tetragonal K2Se4SnZn (I-42m), (110) surface
functional: r2SCAN
remark: may be polar
surface energy: 0.87 J m⁻²

Mg (Im-3m), (001) surface
functional: r2SCAN
surface energy: 0.80 J m⁻²
observed: Mg (P63/mmc): mean surface energy = 0.79 J/m²

defect chalcopyrite zinc aluminum selenide, (100) surface
functional: r2SCAN+rVV10
surface energy: 0.71 J m⁻²

monoclinic CNSc4 (C2/m), (31-1) surface
functional: r2SCAN
surface energy: 1.27 J m⁻²

monoclinic Ag5Ba2LaSe6 (C2/m), (10-1) surface
functional: r2SCAN+rVV10
surface energy: 0.58 J m⁻²

orthorhombic AlMnY (Imma), (031) surface
functional: r2SCAN
surface energy: 1.46 J m⁻²

orthorhombic Br4Rb2Sr (Pbam), (100) surface
functional: r2SCAN+rVV10
surface energy: 0.30 J m⁻²

Hf2Ti3Ga4 (P21/c), (010) surface
functional: r2SCAN
surface energy: 2.06 J m⁻²

hexagonal AuGeSc (P6_3mc), (11-23) surface
functional: PBEsol
surface energy: 1.44 J m⁻²

orthorhombic ErNaO6Ti2 (Pmn2_1), (010) surface
functional: r2SCAN
surface energy: 1.05 J m⁻²

tetragonal Ag3CuS2 (I4_1/a), (110) surface
functional: r2SCAN
remark: perhaps lowered by a distortion
surface energy: 0.32 J m⁻²

orthorhombic CuHfIr (Cmcm), (110) surface
functional: r2SCAN
surface energy: 2.21 J m⁻²